DFT results

crystal  symmetry  system  theory  result
thortveitite-type Cd2As2O7  C2/m  -  r²SCAN  formation energy -1.41 eV per atom
ZrNF  Pmmn  -  optB86b-vdW  net magnetic moment 0.00 μB per atom
PbMg₈Hg₃S₁₂  P1  -  DD-RSH-CAM with spin-orbit coupling  computed excess of the least direct gap over the band gap by DD-RSH-CAM 0.35 eV
KAg₂TaSe₄  Ama2  -  HSE06  computed least direct gap 2.44 eV
baddeleyite-type NbON  -  -  r²SCAN  elongation of the equilibrium shape 1.113; flatness of the equilibrium shape 1.12; share of the equilibrium shape on its main form of face 34 %; mean surface energy of the equilibrium shape 1.37 J/m²; formation energy of a 5 nm particle -1.875 eV per atom; sphericity of the equilibrium shape 0.91
In₂AsTe₃  Immm  (010) surface  RPBE  surface energy 0.03 J/m²
Ba₈Sr₂₃RuO₃₂  Pmmm  -  r²SCAN  formation energy -2.77 eV per atom
Zn2Ge2SbP3  C2  -  r²SCAN  net magnetic moment 0.00 μB per atom
Lu₂Zr₂O₇  C2/m  interstitial Na (Naᵢ)  r2SCAN, against HSE06's band edges  defect's donor level, below the conduction-band bottom 0.55 eV; defect's deepest level, from the nearer band edge 0.55 eV; defect's acceptor level, above the valence-band top 5.41 eV
double perovskite La₂MgTiO₆  -  (010) surface  r²SCAN  semilocal electron affinity 2.73 eV; semilocal ionisation energy 6.47 eV
MnAl31  Pm-3m  -  r²SCAN  formation energy -0.02 eV per atom
Y₃AsTe₃  P2₁/m  -  r2SCAN+rVV10  formation energy -1.67 eV per atom